Simulation summary

amorphous In-Ga-Zn-O (In:Ga:Zn = 2:1:1), Ga atom (with a share of the trapped electrons; neighbours O at 1.85, 1.85 and 1.99 Å; nearest metal Ga at 2.41 Å; 1.76 Å from the defect) at an O vacancy with one H 2.2 Å away (charge -1; as H on metal; the missing O was bonded to 1 In and 2 Ga; the metals nearest to the vacant site are Ga at 1.0 Å, Ga at 1.8 Å, In at 2.7 Å, In at 3.0 Å and Zn at 3.4 Å)
functional: r2SCAN
remark: a learned potential made the glass; metals trap two of the electrons, and in HSE06 such forms are almost never as stable as charge +1
increase in s-electron count within the atomic sphere relative to the same atom without the defect: 0.08

amorphous In-Ga-Zn oxide (In:Ga:Zn = 1:4:1), In atom (with a share of the trapped electrons; neighbours O at 2.14, 2.23, 2.35 and 2.62 Å; nearest metal Zn at 2.90 Å; 4.02 Å from the defect) at interstitial H (charge -1; as a hydroxyl; nearest metals Zn at 2.4 Å, Ga at 2.5 Å, In at 2.6 Å, Zn at 2.7 Å and Zn at 2.7 Å)
functional: r2SCAN
remark: a learned potential made the glass; it may ionize in a larger cell; metals trap two of the electrons, and in HSE06 such forms are almost never as stable as charge +1
increase in s-electron count within the atomic sphere relative to the same atom without the defect: 0.28

amorphous In-Ga-Zn-O (In:Ga:Zn = 1:3:6), Ga atom (with a share of the trapped electrons; neighbours O at 1.84, 1.85 and 1.86 Å; nearest metal Ga at 2.43 Å; 1.61 Å from the defect) at an O vacancy (charge 0; the missing O was bonded to 2 Ga and 1 Zn; nearest metals Ga at 1.5 Å, Ga at 1.6 Å, Zn at 2.4 Å, Ga at 3.3 Å and Zn at 3.5 Å)
functional: r2SCAN
remark: a learned potential made the glass
increase in s-electron count within the atomic sphere relative to the same atom without the defect: 0.07

amorphous In-Ga-Zn-O (In:Ga:Zn = 1:1:4), In atom (with a share of the trapped electrons; neighbours O at 2.18, 2.22, 2.37 and 2.41 Å; nearest metal Zn at 2.70 Å; 1.45 Å from the defect) at an O vacancy with one H 3.0 Å away (charge -1; as H on metal; the missing O was bonded to 1 In and 2 Zn; the metals nearest to the vacant site are In at 1.5 Å, Zn at 1.7 Å, Zn at 2.6 Å, Ga at 3.1 Å and Zn at 3.1 Å)
functional: r2SCAN
remark: a learned potential made the glass; metals trap two of the electrons, and in HSE06 such forms are almost never as stable as charge +1
increase in s-electron count within the atomic sphere relative to the same atom without the defect: 0.20

amorphous In-Ga-Zn-O (In:Ga:Zn = 5:1:6), In atom (with a share of the trapped electrons; neighbours O at 2.14, 2.27, 2.34 and 2.42 Å; nearest metal Zn at 2.84 Å; 1.57 Å from the defect) at an O vacancy with one H 2.5 Å away (charge -1; as H on metal; the missing O was bonded to 2 In and 2 Zn; the metals nearest to the vacant site are In at 1.6 Å, In at 1.9 Å, In at 2.5 Å, Zn at 2.5 Å and Zn at 2.8 Å)
functional: r2SCAN
remark: a learned potential made the glass; it may ionize in a larger cell; metals trap two of the electrons, and in HSE06 such forms are almost never as stable as charge +1; includes a lasting rearrangement of the glass
increase in s-electron count within the atomic sphere relative to the same atom without the defect: 0.16

amorphous Ga-Zn oxide (Ga:Zn = 2:1), Ga atom (with a share of the trapped electrons; neighbours O at 1.88, 1.90 and 1.93 Å; nearest metal Ga at 2.59 Å; 1.49 Å from the defect) at an O vacancy with one H 2.8 Å away (charge -1; as H on metal; the missing O was bonded to 2 Ga and 1 Zn; the metals nearest to the vacant site are Ga at 1.5 Å, Ga at 1.5 Å, Zn at 2.6 Å, Ga at 3.5 Å and Zn at 3.5 Å)
functional: r2SCAN
remark: a learned potential made the glass; metals trap two of the electrons
increase in s-electron count within the atomic sphere relative to the same atom without the defect: 0.09

amorphous In-Ga-Zn-O (In:Ga:Zn = 2:3:1), Ga atom (with a share of the trapped electrons; neighbours O at 1.85, 1.94 and 2.00 Å; nearest metal Ga at 2.47 Å; 0.93 Å from the defect) at an O vacancy (charge 0; the missing O was bonded to 2 Ga and 1 Zn; nearest metals Ga at 0.9 Å, Ga at 2.0 Å, Zn at 2.2 Å, Zn at 2.9 Å and Ga at 3.2 Å)
functional: r2SCAN
remark: a learned potential made the glass; includes a lasting rearrangement of the glass
increase in s-electron count within the atomic sphere relative to the same atom without the defect: 0.10

non-crystalline In-Ga oxide of metal composition In:Ga = 1:2, In atom (with a share of the trapped electrons; neighbours O at 2.10, 2.38 and 2.54 Å; nearest metal Ga at 3.04 Å; 2.52 Å from the defect) at an O vacancy holding one H (charge -1; as H on metal; the missing O was bonded to 1 In and 3 Ga; nearest metals Ga at 1.7 Å, Ga at 1.9 Å, Ga at 2.2 Å, In at 2.5 Å and Ga at 3.4 Å)
functional: r2SCAN
remark: a learned potential made the glass; it may ionize in a larger cell; metals trap two of the electrons, and in HSE06 such forms are almost never as stable as charge +1
increase in s-electron count within the atomic sphere relative to the same atom without the defect: 0.40